Calculated properties

compound & space group & method & result \\
\hline
barium hafnium zirconium oxide Ba2Hf2ZrO8 & No. 12 & MACE-MPA-0 (machine-learned potential) & shear modulus (Hill average) 37.99 GPa; Young's modulus (Hill average) 101.0 GPa; highest zone-centre vibration of the computed cell 604.3 cm⁻¹; energy of mixing from Ba2Hf3O8 and Ba2Zr3O8 in the C2/m structure 2.069 meV/atom; Poisson's ratio (Hill average) 0.329; longitudinal speed of sound in a polycrystal 4.822 km/s \\
Mg2AgInS4 & I-42m & PET-OMat-S (machine-learned potential) & shear modulus (Hill average) 17.29 GPa; Young's modulus (Hill average) 46.76 GPa; elastic constant C11 67.74 GPa; elastic constant C12 47.58 GPa; elastic constant C13 45.54 GPa; elastic constant C33 63.63 GPa \\